First-principles data

initially bare Cu(100), after adsorbing 15.8 N per nm², 1.01 nm² cell by r2SCAN+rVV10 (remark: a rebuilt layer, which a real surface needn't reach; from a provisional projection) -> mean N-Cu ICOHP (added N bonded to 5 Cu, with at least one of those over 0.6 Å above it) -2.94 eV, mean N-Cu bond order ICOBI (added N bonded to 5 Cu, with at least one of those over 0.6 Å above it) 0.36